Calculated properties

Calculations on the reaction aniline → C6H6N* + H* (by C-H scission) on clean (111) facet of Ir (supercell area of 1.02 nm²) with r2SCAN+rVV10 yield a QTAIM charge of the reacting Ir atom at the transition state of 0.06 e, a QTAIM charge of the reacting C atom at the transition state of -0.16 e and a QTAIM charge of the reacting H atom at the transition state of 0.03 e.